First-principles data

At the BEEF-vdW level, monoclinic Zr₆C₂N₃O (space group C2/m, No. 12) (remark: doubtful: it includes the strain energy of another functional's geometry) shows an energy of mixing ΔE_mix (reference states: Zr₆C₅O and Zr₆N₅O, both in space group C2/m) of -38.70 meV per atom.